Calculations on As_C (site 1 of 2) in CSi₃ (#156) (1 in 8) with PBE yield a density of states N(E) averaged over approximately EF ± 0.4 eV of 0.160 states/eV per atom.
With r2SCAN, we obtain for Mg_Bi in NaYBi (#139) (10% Mg) a density of states N(E) averaged over approximately EF ± 0.4 eV of 0.523 states/eV per atom.